First-principles data

Formula & Symmetry & Case & Theory & Remark & Result \\
\hline
ordered V₃Te₀.₅Se₀.₅ & Pm3̄ & - & WC & - & transverse speed of sound in a polycrystal 3.674 km/s; elastic Debye temperature 506.9 K \\
FrAuCl3 & I4/mmm & Te substituting for Cl (site 1 of 2), 1 in 24 & r2SCAN & doubtful & substitution energy 2.5 eV \\
KBa2BiO5 & Immm & (010) surface, 12.9 Å film & r2SCAN & - & surface energy 0.7 J/m² \\
CdI2-type SiS₂ & P3̄m1 & nanosheet, 2L & HSE06+D3 & - & electron affinity 4.7 eV \\
Ag₃NO₃Se & R3c & I-on-Se substitution, substitution level 1/4 & HSE06 & doubtful: it includes the strain energy of another functional's geometry & substitution energy 3.7 eV \\
ordered CdS₀.₆Te₀.₄ & R3m & (112̄0)-oriented surface, 8.6 Å thick & PBEsol & - & electron affinity 4.2 eV \\
InAl3N4 & R3m & (11-20) surface, 6.4 Å film & HSEsol+SOC & - & ionization potential 6.1 eV \\
RuCu₃Al₈ & Pm3̄m & neutral Al vacancy defect, 24 atoms per supercell & r2SCAN & - & mean outward shift of the defect site's first shell of neighbours -0.020 Å; largest shift of a host atom 0.100 Å \\
ordered WS₁.₇₅Te₀.₂₅ & Pm & Se-on-S substitution (site 7 of 7), substitution level 1/28 & r2SCAN+D3(BJ) & - & substitution energy 0.6 eV \\
ErCoSi₂ & Cmcm & - & HSE06 & - & density of states within about 0.2 eV of the Fermi level 0.341 states/eV per atom; spin polarisation near the Fermi level -2.99 %; largest spin moment on one atom 3.025 μB \\
ordered Sc₂Hf₀.₅Ti₀.₅O₅ & Amm2 & - & r2SCAN & - & hole mass (harmonic mean over directions) 1.511 m_e; energy of mixing from Sc2TiO5 and Sc2HfO5 in the Cmcm structure 1.812 meV/atom \\
Ge5Si & P-62m & (10-11) surface, 8.8 Å film, hydrogen-capped & PBEsol & - & computed smallest direct gap 1.441 eV \\